Computed values

Crystal; Symmetry; Functional; Result
MoMg₃O₆; No. 146; r2SCAN; "theoretical density 4.20 g/cm^3; formation energy with respect to competing phases 44 meV atom⁻¹; cohesion energy 5.42 eV per atom"
CoW7(P2O7)8; P-1; r2SCAN+U; "theoretical density 4.33 g/cm^3; formation energy with respect to competing phases 5 meV atom⁻¹"